Calculated properties

- Co2Al3 (P-3m1): SevenNet-l3i5 (machine-learned potential) elastic stiffness constant C44 72.23 GPa, ν (Hill average) 0.296, polycrystalline P-wave velocity 7.221 km/s, polycrystalline transverse sound velocity 3.883 km/s, Debye characteristic temperature from elastic data 539.7 K